transition-state theory on optB88-vdW//r2SCAN+rVV10 gives tricarbonyl(trimethylenemethane)ruthenium adsorbed on a full inhibitor layer of (dimethylamino)trimethylsilane (bound by SiMe3(NMe2) + H* → SiC3H9* + C2H7N; 2.5 per nm²) on (101) surface of α-cristobalite SiO2 with 4.9 single Si-OH groups per nm² (supercell area of 1.63 nm²) (remark: not checked against measurements; with estimated vibrations) a log10 of the rate constant of molecular desorption in s⁻¹ (150 °C) of 11.4 and a log10 of the rate constant of molecular desorption in s⁻¹ (250 °C) of 12.6. transition-state theory on optB88-vdW//r2SCAN+rVV10 gives the reaction [C4H9S]* + RuCpEt(CO)2 → [C4H9S]Ru(C5H5)Et(CO)* + CO (RuCpEt(CO)2 = dicarbonyl(cyclopentadienyl)(ethyl)ruthenium) at a full inhibitor layer of butanethiol (bound by BuSH → C4H9S* + ½ H2; 5.6 per nm²), less one molecule per cell, on clean TiN (100) facet (surface cell area 1.78 nm², p = 10 Pa) (remark: not checked against measurements; a higher saddle may lie on the way; from a constrained structure, not a true saddle; its electronic state is in doubt; other bonds change too; the reference layer relaxed to a lower form; with estimated vibrations) a log10 of the reverse rate constant in s⁻¹ (250 °C) of 4.0. optB88-vdW//r2SCAN+rVV10 predicts that the reaction [C4H9S]* + MoCl5 → Cl* + [C4H9S]MoCl4 at a full inhibitor layer of butanethiol (bound by BuSH + OH* → C4H9S* + H2O; 5.8 per nm²), less one molecule per cell, on hydroxylated hexagonal La2O3(0001), with 10.0 OH per nm² (1.20 nm² cell) (remark: not checked against measurements; other bonds change too; the slab has a lower form; the surface has many forms, and lower ones may exist) has a reaction energy (from the separated reactants to the separated products) of -0.63 eV. r2SCAN+rVV10 predicts that the reaction Si-H* + Hf(OiPr)4 → Si-OiPr* + HfH(OiPr)3 (Hf(OiPr)4 = tetraisopropoxohafnium) on Si(100) (2×1) reconstructed surface with every dimer atom capped by one H (supercell area of 2.36 nm²) (remark: this method missed its lab check on barriers) has an activation barrier (from the adsorbed state) of 0.91 eV and a transition-state energy (relative to the separated reactants) of 0.16 eV. r2SCAN+rVV10 gives the reaction Hf(MeCp)2Me2 → Hf(MeCp)Me2* + MeCp* (Hf(MeCp)2Me2 = dimethylbis(methylcyclopentadienyl)hafnium) at a full inhibitor layer of acetylacetone (enol) (bound by Hacac → C5H7O2* + ½ H2; 2.7 per nm²) on bare W(110) slab (supercell area of 1.48 nm²) (remark: not checked against measurements; from a constrained structure, not a true saddle; the inhibitors move aside, over an unknown barrier) a transition-state energy (relative to the separated reactants) of 6.86 eV and an activation barrier (from the adsorbed state) of 7.56 eV. transition-state theory on r2SCAN+rVV10 gives triisobutylaluminium adsorbed on a full inhibitor layer of (dimethylamino)trimethylsilane (bound by SiMe3(NMe2) → SiC5H14N* + ½ H2; 2.0 per nm²), less one molecule per cell, on bare Mo(110) slab (surface cell area 1.54 nm², p = 10 Pa) (remark: not checked against measurements; with estimated vibrations) a log10 of the equilibrium fractional coverage by the intact molecule, ignoring reactions (250 °C) of 0.0. transition-state theory on HSE06-D3(BJ)//r2SCAN+rVV10 predicts that the reaction C8H11O3Si* + H* → C8H12O3Si at a full inhibitor layer of trimethoxy(phenyl)silane (bound by SiPh(OMe)3 + H* → SiC8H11O2* + CH4O; 2.5 per nm²) on amorphous HfO2 with 6.7 OH/nm² (supercell area of 1.19 nm²) (remark: r2SCAN+rVV10 missed its lab check on layers' densities and losses; an unconfirmed saddle; one patch of a glass that a learned potential made; the loss may only thin the layer; with estimated vibrations) has a log10 of the net rate per site in s⁻¹, ignoring competing reactions (150 °C) of -3.6, a log10 of the net rate per site in s⁻¹, ignoring competing reactions (250 °C) of 1.2, a log10 of the net rate per site in s⁻¹, ignoring competing reactions (350 °C) of 4.0 and a log10 of the net rate per site in s⁻¹, ignoring competing reactions (450 °C) of 5.3. r2SCAN+rVV10 predicts that the reaction Ta(NtBu)(NMe2)3 → C10H26N4Ta* + H* (by C-H scission; Ta(NtBu)(NMe2)3 = (tert-butylimido)tris(dimethylamido)tantalum) at a full inhibitor layer of butanethiol (bound by BuSH → C4H9S* + ½ H2; 6.1 per nm²) on bare Cu(111) (1.48 nm² cell) (remark: not checked against measurements; a surface atom is drawn up, over an unknown barrier; from a constrained structure, not a true saddle) has a transition-state energy (relative to the separated reactants) of 3.51 eV, an activation barrier (from the adsorbed state) of 4.07 eV and a shift of the transition-state energy by the inhibitor (inhibited less uninhibited surface, each at its best site) of 4.52 eV.